Computed values

decomposition of adsorbed CNC(CH2)NC to adsorbed CH2CNC and adsorbed CN on the Ru(0001) surface; harmonic transition-state theory on r2SCAN+rVV10//rev-vdW-DF2 (remark: the same calculation in rev-vdW-DF2 missed its lab check on barriers); log10(k1/s⁻¹), forward step, T = 200 °C 2.1; log10(k1/s⁻¹), forward step, T = 300 °C 4.1; log10(k1/s⁻¹), forward step, T = 400 °C 5.6; log10 kb (s⁻¹ per site, unit coverages) at 300 °C 3.3
MoCl5* dissociation to MoCl4* + Cl* on CH3/Mo(110) with 3.6 CH3 species/nm², A = 1.12 nm²; harmonic transition-state theory on optB88-vdW//rev-vdW-DF2 (remark: the same calculation in rev-vdW-DF2 missed its lab check on clean surfaces' barriers; a bond is so stretched that an adsorbate may be little more than its pieces; an adsorbed state may be short-lived; it may split as it lands; the saddle has no imaginary mode on a rigid slab; the layer rearranges into a higher form than its reference, and a lower one may exist; may be too fast, as any rise to the separated fragments isn't counted); log10(k1/s⁻¹), forward step, T = 200 °C 9.9; log10(k1/s⁻¹), forward step, T = 300 °C 10.4; log10(k1/s⁻¹), forward step, T = 400 °C 10.7
NH3* + Cl* → NH2* + HCl* over Rh(111) at an Cl precoverage of 6.0 per nm², A = 1.01 nm²; harmonic transition-state theory on optB88-vdW//rev-vdW-DF2 (remark: the same calculation in rev-vdW-DF2 missed its lab check on clean surfaces' barriers); common logarithm of the rate constant of the forward reaction in s⁻¹ per site, at 200 °C and unit coverages -7.5; common logarithm of the rate constant of the forward reaction in s⁻¹ per site, at 300 °C and unit coverages -4.1; common logarithm of the rate constant of the forward reaction in s⁻¹ per site, at 400 °C and unit coverages -1.6; log10 kb (s⁻¹ per site, unit coverages) at 300 °C 7.4